Calculated properties

As measured, GaSe (P63/mmc) has a density of 5.03 g/cm³ (hexagonal). With r2SCAN+D4, we obtain for β-GaSe (No. 194) a density of 5.01 g/cm³ and an energy above competing phases of -91 meV/atom.

With r2SCAN+rVV10, we obtain for Rb2Tl2PdSn2Te9 (No. 69) a density of 6.34 g/cm³, an energy above competing phases of 20 meV/atom and a cohesive energy of 3.01 eV/atom.

Calculations on Ni(ClO4)Cl (No. 15) with r2SCAN+U yield a density of 3.17 g/cm³ and an energy above competing phases of 84 meV/atom.

With r2SCAN+U+rVV10, we obtain for Co7Si12O24Cl14 (No. 147) a density of 2.80 g/cm³ and an energy above competing phases of 34 meV/atom.

Calculations on Si(CN2)2 (Pn-3m) with rev-vdW-DF2 yield a density of 1.21 g/cm³ and an energy above competing phases of 265 meV/atom.

Calculations on FeGa2Al (P-421m) with r2SCAN yield a density of 5.98 g/cm³, an energy above competing phases of -3 meV/atom and a cohesive energy of 3.63 eV/atom.

With r2SCAN, we obtain for Re2B (No. 194) a density of 17.74 g/cm³, an energy above competing phases of 48 meV/atom, a cohesive energy of 7.32 eV/atom and a states at Fermi level of 0.52 per eV per atom.

With r2SCAN+U, we obtain for RhO(OH) (No. 62) (spin polarization neglected) a density of 6.51 g/cm³.

With r2SCAN+U, we obtain for MgMoO4 (No. 214) a density of 3.60 g/cm³.

With r2SCAN, we obtain for CaAlZr6N8 (P3m1) a density of 6.17 g/cm³, an energy above competing phases of 52 meV/atom, a cohesive energy of 6.70 eV/atom and a states at Fermi level of 0.22 per eV per atom.

Calculations on RuSi2Se2 (No. 14) with r2SCAN+rVV10 yield a density of 5.83 g/cm³, an energy above competing phases of 286 meV/atom and a cohesive energy of 4.63 eV/atom.

With r2SCAN+rVV10, we obtain for HgZn2Se3 (I-4m2) a density of 6.43 g/cm³, an energy above competing phases of 22 meV/atom and a cohesive energy of 2.65 eV/atom.